We ran HSE06 on Bi₆O₈Te (space group R-3, rhombohedral) and found that its calculated smallest direct gap is 2.643 eV and its median energy of the optical transitions is 5.329 eV.
We ran r2SCAN on Na₄Co₃IrTe₈ (space group R-3m, rhombohedral) (on the lattice of Ag4Co3IrTe8) and found that its mean distance to the nearest neighbour is 2.587 Å and its mean distance from the Na site to its 2 nearest neighbours is 2.727 Å.
We ran SevenNet-0 (machine-learned potential) on NbNi₃ (space group R-3m, rhombohedral) and found that its bulk modulus is 238 GPa.
We ran EAM (force field) on CoPd₂Ni₉ (space group P4/mmm, tetragonal) and found that its shear modulus (Hill average) is 67.40 GPa, its Young's modulus (Hill average) is 178.2 GPa, its elastic constant C11 is 220.0 GPa, its elastic constant C12 is 142.4 GPa, its elastic constant C13 is 140.8 GPa and its elastic constant C33 is 210.5 GPa.
We ran HSE06 on Pb₂Sn₂SSe₃ (space group P4mm, tetragonal) and found that its calculated band gap is 0.00 eV.
When VBiO₃ (space group Pm-3m, cubic) is calculated with LDA (VWN) (remark: not the ground state), the net moment is 0.00 μB/atom.
When Sr₃In₄O₉ (space group R32, rhombohedral) is calculated with EV93 (remark: doubtful), the hole mass (harmonic mean over directions) is 2.117 m_e.
When IrCo₂AgAl₄ (space group C2/m, monoclinic) (C2/m order) is calculated with r2SCAN (remark: doubtful: it includes the strain energy of another functional's geometry), the energy of formation is -0.47 eV/atom.